dissociative attachment process e + GaCl3(C2H4) → Cl⁻ + GaCl2(C2H4) in the gas phase by r2SCAN-D4//ωB97X-D3(BJ) (remark: not checked against measurements) -> thermochemical onset at 0 K 0.41 eV
a 3-atom W cluster on monolayer 1T-HfS2, lowest form found, unreacted with the surface by PBEsol (remark: the same calculation in r2SCAN+rVV10 missed its lab check; rests on an intact structure that is metastable against reacting with the surface) -> energy gain per atom on clustering of isolated adatoms (positive if clustering is favourable) 0.12 eV, E_(N−1) + E_1 − E_N (adsorbed clusters and isolated adatom) 1.30 eV, formation energy per atom relative to the bulk metal 3.35 eV, E_b/n relative to isolated gas-phase atoms (positive = bound) 5.80 eV
fluorinated monoclinic HfO2(-111), with 18.3 F per nm², ligand transfer F* + Sn(acac)2 → acac* + SnF(acac), which hands acac to a top Hf atom (originally bonded to 5 F and 3 O), 1.31 nm² cell by HSE06-D3(BJ)//r2SCAN+rVV10 (remark: r2SCAN+rVV10 missed its lab check on barriers; a lower path may exist; the starting site has a lower form; the surface is metastable, as it has a lower form) -> maximum energy climb along the path through desorption, from any state to a later one 1.47 eV
Ni2HfSi2 in I4/mmm by r2SCAN (remark: not checked against measurements) -> ρλ along the a axis at constant λ 11.9 ×10⁻¹⁶ Ω m², ρλ along the c axis at constant λ 7.13 ×10⁻¹⁶ Ω m², (ρ₀λ)_avg, average over transport directions, constant mean free path 9.71 ×10⁻¹⁶ Ω m²
bare CoSi2(111), ending in a Si-Co-Si trilayer, F atom (in BF2; bonded to B; one of 2 alike) of reacted BF3 (split into BF2 (on Co) and F (on Si)), coverage 0.91 per nm² by r2SCAN ΔSCF on r2SCAN+rVV10 geometries (remark: not checked against measurements; other products may be lower) -> F 1s XPS chemical shift referenced to F bonded to B in the free BF3 molecule after addition of the adsorbate-free surface's work function -4.07 eV, initial-state F 1s chemical shift referenced to B-bonded F in the free BF3 molecule, after adding the surface's pre-adsorption work function -0.67 eV, F 1s final-state shift (screening part only) vs. B-bonded F in BF3(g), after adding the adsorbate-free surface work function -3.40 eV
a-Ta2O5 (4.7 OH/nm²), reaction HfCl4 → HfCl3* + Cl*, 1.27 nm² cell by optB88-vdW//r2SCAN+rVV10 (remark: r2SCAN+rVV10 missed its lab check on barriers; an unconfirmed saddle; one patch of a glass that a learned potential made; the slab has a lower form) -> activation energy from the adsorbed state 0.76 eV, apparent barrier (transition state vs. separated reactants) -1.33 eV
V_O containing one H in amorphous In_3Ga_1Zn_1O_x, mean over sites by HSE06 (relaxed in HSE06) + transition-state theory with r2SCAN prefactors (remark: a learned potential made the glass; not checked against measurements; in r2SCAN it would probably ionise first at some sites) -> order of magnitude (log10) of the per-second rate of the lowest-barrier hop from H on metal to hydroxyl at 100 °C, charge +1 -0.7, order of magnitude (log10) of the per-second rate of the lowest-barrier hop from H on metal to hydroxyl at 250 °C, charge +1 3.2, order of magnitude (log10) of the per-second rate of the lowest-barrier hop from H on metal to hydroxyl at 400 °C, charge +1 5.5
Co at the coincidence interface of Ru(0001) with bcc Ta(110), most stable site, one solute atom per 0.76 nm², matched at 6:5 surface cells, rotated by 19.5°, Ta strained by 0.2% and -1.8% by r2SCAN (remark: an idealized interface, with no sites tried inside the Ta) -> shortest Co–Ta interatomic distance involving the solute 2.48 Å, shortest Co–Ru interatomic distance involving the solute 2.51 Å, QTAIM charge of the Co solute 0.00 e, Hirshfeld magnetic moment on the Co solute atom 1.58 Bohr magnetons, V_Voronoi of the Co solute 14.0 Å³
the aqueous cleavage of the Si-O bond of Si(OSiH3)2F-OSiH3 (a cluster model of SiO2) by water (helped by H2SO4), 3 further explicit waters, etchant at 1 mol/L, its parts already together, associative path by r2SCAN-D4/SMD//B3LYP-D4 (remark: this method missed its lab check; the change with temperature is unreliable) -> base-10 logarithm of the per-bond Eyring rate in s⁻¹ at 80 °C and a pre-associated etchant concentration of 1 mol L⁻¹ 1.0, base-10 logarithm of the per-bond Eyring rate in s⁻¹ at 160 °C and a pre-associated etchant concentration of 1 mol L⁻¹ 1.2
2H-aluminum nitride, Ca_Al, net spin 1 μB at charge 0 and 0 μB at charge -1 by HSE06 (remark: such values missed their lab check) -> reorganization energy in charge state 0, from the optimized geometry of charge state -1 0.66 eV, Huang–Rhys factor on the q = 0 potential energy surface, starting from the q = -1 structure 12, effective phonon energy ħΩ in charge state 0, along the 0/-1 configuration coordinate 46 meV, reorganization energy in charge state -1, from the optimized geometry of charge state 0 0.83 eV, Huang–Rhys factor on the q = -1 potential energy surface, starting from the q = 0 structure 14, effective phonon energy ħΩ in charge state -1, along the 0/-1 configuration coordinate 50 meV
a-Al2O3 (7.2 OH/nm²), N,N-dimethylaniline adsorbed, 1.11 nm² cell, gas at 10 Pa by transition-state theory on r2SCAN+rVV10 (remark: not checked against measurements; one patch of a glass that a learned potential made; the slab has a lower form) -> log10 of the equilibrium fractional coverage by the intact molecule at 250 °C, ignoring reactions -2.9
wurtzite gallium nitride in P63mc, N_i-N_i associate, charge +1, spin 1/2, about C1 symmetry, nucleus: N with 1 N at 1.39 Å and 3 Ga at 1.95 to 2.05 Å, 1.39 Å from the atom with the most spin by HSE06 -> p contribution to the site's PAW-sphere spin magnetisation 0.027 electrons